CsScTe₂ (R3̄m) was studied in r²SCAN+rVV10, where its net spin moment equals 0.00 Bohr magnetons per atom.

Within DFT (PBEsol), Ba₂CuF₆ (Cmce) (remark: the magnetic order is undecided) is found to have a net spin moment of 0.11 Bohr magnetons per atom.

Within HSE06 hybrid DFT, Ba₂PI (R3̄m) is found to have a net spin moment of 0.00 Bohr magnetons per atom.

Within r²SCAN+U, cubic double perovskite Sr₂CrTaO₆ is found to have a net spin moment of 0.00 Bohr magnetons per atom.

Within r²SCAN+rVV10, CuCl₄ (P2₁/c) (remark: the magnetic order is undecided) is found to have a net spin moment of 0.20 Bohr magnetons per atom.

Tl₂InAlTe₄ (I4̄2m) was studied in r²SCAN+rVV10, where its net spin moment equals 0.00 Bohr magnetons per atom.

Within r2SCAN meta-GGA, CsLi₃Cd₂Se₄ (P3̄m1) is found to have a net spin moment of 0.00 Bohr magnetons per atom.

Within r2SCAN meta-GGA, NbSn12 (Cmmm) (remark: the magnetic order is undecided) is found to have a net spin moment of 0.00 Bohr magnetons per atom.

Y₂Te₃ (Fddd) was studied in DFT (PBE), where its net spin moment equals 0.00 Bohr magnetons per atom.

La4ThP3S2 (I4/mmm) was studied in DFT (PBEsol), where its net spin moment equals 0.00 Bohr magnetons per atom.

Ca₃Y₇Si₆ (P6̄2m) was studied in r2SCAN meta-GGA, where its net spin moment equals 0.06 Bohr magnetons per atom.

Within r2SCAN meta-GGA, ZrTcB₄ (Cmmm) is found to have a net spin moment of 0.00 Bohr magnetons per atom.

Within r2SCAN meta-GGA, LaNiH₈ (P6₃/mmc) is found to have a net spin moment of 0.00 Bohr magnetons per atom.

Within r²SCAN+rVV10, KZnAs (P6₃/mmc) is found to have a net spin moment of 0.00 Bohr magnetons per atom.

Sr₂Bi₃ (Pnna) was studied in DFT (PBE), where its net spin moment equals 0.00 Bohr magnetons per atom.

Within r2SCAN meta-GGA, CsRbAu₂O₂ (Fmm2) is found to have a net spin moment of 0.00 Bohr magnetons per atom.